First-principles data

We ran r2SCAN on Cu3 Rh2 (space group #166) ((0001) biaxial strain, ε = +1%) and found that its strain perpendicular to the (0001) plane is -0.762 %.

When B2 Ga3 P3 Sb2 (space group #160) ((0001) biaxial strain, ε = +0.5%) is calculated with r2SCAN, the strain perpendicular to the (0001) plane is -0.175 %.

We ran r2SCAN on ferroelectric LiNbO₃ ((0001) biaxial strain, ε = +2%) and found that its strain perpendicular to the (0001) plane is -1.066 %.

When In2 S3 Sb2 Se3 (space group #160) ((0001) biaxial strain, ε = +1%) is calculated with r2SCAN+D3(BJ), the strain perpendicular to the (0001) plane is -1.025 %.

We ran r2SCAN on Sc2TeS (space group P63/mmc) (-2.4% biaxial strain in the (0001) plane) and found that its strain perpendicular to the (0001) plane is 1.907 %.

We ran HSE06 on Ga4 Hg1 P4 Se1 (space group #160) ((0001) biaxial strain, ε = +1.5%) and found that its strain perpendicular to the (0001) plane is -0.689 %.

When S3 Se3 Sn2 Zr1 (space group #156) ((0001) biaxial strain, ε = -1%) is calculated with r2SCAN+D3(BJ), the strain perpendicular to the (0001) plane is 0.627 %.

When Li5HF4 (space group R-3m) (+2% biaxial strain in the (0001) plane) is calculated with r2SCAN, the strain perpendicular to the (0001) plane is -0.626 %.

We ran r2SCAN on As2 Mg2 Zn1 (space group #156) ((0001) biaxial strain, ε = -2.25%) and found that its strain perpendicular to the (0001) plane is 1.350 %.

We ran r2SCAN+D3(BJ) on S2 V1 (space group #166) ((0001) biaxial strain, ε = -0.8%) and found that its strain perpendicular to the (0001) plane is 1.152 %.

When C1 Si3 Sn4 (space group #156) ((0001) biaxial strain, ε = +1.5%) is calculated with r2SCAN, the strain perpendicular to the (0001) plane is -0.521 %.

When As2 B1 Ga1 (space group #156) ((0001) biaxial strain, ε = +2.4%) is calculated with r2SCAN, the strain perpendicular to the (0001) plane is -0.561 %.

We ran r2SCAN+D3(BJ) on 2H-TaS₂ ((0001) biaxial strain, ε = -1.5%) and found that its strain perpendicular to the (0001) plane is 0.346 %.

When As3 In6 N1 P2 (space group #156) ((0001) biaxial strain, ε = -2%) is calculated with r2SCAN, the strain perpendicular to the (0001) plane is 1.205 %.

We ran r2SCAN on Al2 N7 Sc5 (space group #166) ((0001) biaxial strain, ε = +0.5%) and found that its strain perpendicular to the (0001) plane is -0.187 %.

We ran HSE06 on Cd3 Mg2 S3 Se2 (space group #160) ((0001) biaxial strain, ε = +1.5%) and found that its strain perpendicular to the (0001) plane is -1.185 %.